Calculated properties

transition-state theory on HSE06-D3(BJ)//r²SCAN+rVV10 with a ωB97M-V cluster correction run on (100)-oriented Si0.5Ge0.5 with a 2×1 surface whose dimer atoms each carry one H, etch step (*Ge)(*GeH)(*Si)SiH + H2O(g) → (*GeH)(*Si)SiH(OH) + *GeH (H2O breaking the Si-Ge back bond), reacting Si initially bonded to H (1.49 Å), Si (2.36 Å), Ge (2.40 Å) and Ge (2.45 Å), breaking the 2.40 Å bond, cell area 1.22 nm² (remark: r2SCAN+rVV10 missed its lab check on barriers; one random arrangement of the alloy) finished: log10 of the forward rate per vacant site (s⁻¹) from the gas at a reactant partial pressure of 1 Torr and 25 °C = -19.2, log10 of the forward rate per vacant site (s⁻¹) from the gas at a reactant partial pressure of 1 Torr and 250 °C = -10.0, log10 of the forward rate per vacant site (s⁻¹) from the gas at a reactant partial pressure of 1 Torr and 600 °C = -5.0, log base 10 of the per-second reaction rate constant of the adsorbed species at 25 °C = -13.9, log base 10 of the per-second reaction rate constant of the adsorbed species at 250 °C = -3.4